Computed values

r2SCAN gives CrZnF6 in R-3 a shear elastic modulus of 30 GPa and a Young's modulus E of 70 GPa.
r2SCAN gives ordered Na0.5Li0.5N3 in C2/m (NSP calculation) a shear elastic modulus of 13 GPa and a Young's modulus E of 35 GPa.
PBE predicts that Pt3Ni2Ce in P6/mmm has a shear elastic modulus of 78.3 GPa and a Young's modulus E of 204 GPa.
r2SCAN gives CoNiSe2 in P-3m1 (NSP calculation) a shear elastic modulus of 36 GPa and a Young's modulus E of 100 GPa.
r2SCAN+rVV10 predicts that RbC6F in P3m1 has a shear elastic modulus of 61 GPa and a Young's modulus E of 149 GPa.
r2SCAN+rVV10 predicts that RbAlC2O6 in R-3m has a shear elastic modulus of 36 GPa and a Young's modulus E of 94 GPa.
r2SCAN+rVV10 gives InBa2O3Br in P4/nmm a shear elastic modulus of 36 GPa and a Young's modulus E of 91 GPa.
r2SCAN gives LuPdIn in P-62m (no spin) a shear elastic modulus of 32 GPa and a Young's modulus E of 88 GPa.